Task: estimate the PBEsol result for LiInSi2O6 (C222, No. 21).
Answer: shear modulus (Hill average) 22.25 GPa, Young's modulus (Hill average) 62.03 GPa, Poisson's ratio (Hill average) 0.394, longitudinal speed of sound in a polycrystal 6.353 km/s and transverse speed of sound in a polycrystal 2.658 km/s

Q: What does rigid-ion Morse (force field) give for CaSc2O4 (Fd-3m, No. 227)?
A: The lowest optical phonon at the zone centre (negative if imaginary) is 170.6 cm⁻¹.